First-principles data

Calculations on ordered CdSe<sub>0.5</sub>S<sub>0.5</sub> in I-42d, no. 122 with DFT (r2SCAN) yield a net spin moment of 0.00 μB/atom.
Calculations on Ni6 Pt5 in P1, no. 1 (ISPIN = 1) with DFT (r2SCAN) yield an E<sub>form</sub> of -0.01 eV per atom.
Calculations on Al32 S1 Si16 Te15 in P-4, no. 81 with HSEsol yield a theoretical electronic band gap of 1.47 eV.
Calculations on Ca1 Ru1 Si2 in P2<sub>1</sub>/m, no. 11 with DFT (r2SCAN) yield a density of 4.54 g/cc, an energy relative to competing phases of -21 meV per atom, an atomisation energy per atom of 5.12 eV per atom and an electronic DOS g(E<sub>F</sub>) of 0.37 per eV per atom.
Calculations on a carbon interstitial defect in B12 Pr1 Rb1 in Fm-3m, no. 225 with DFT (r2SCAN) (remark: 4f moments left out) yield a binding energy for single-C insertion of -3.39 eV, a lattice volume expansion due to a single carbon interstitial of 8.2 Å³ and a net spin moment change of the simulation cell after inserting one carbon atom of 0.00 μB.
Calculations on the (103) surface plane of Hf2 N4 Zr3 in C2/m, no. 12 with DFT (r2SCAN) yield a surface energy γ of 1.68 J m⁻².
With DFT (r2SCAN), we obtain for U2TcN2 in I4/mmm a maximum on-site magnetic moment of 1.37 μB, a saturation magnetization of 0.47 T and a magnitude of the spin polarisation of the Fermi-level density of states of 63 %.
Calculations on As1 Cd2 P3 Si2 in C2, no. 5 with hybrid DFT (HSE06) yield a theoretical minimum direct energy gap of 1.88 eV.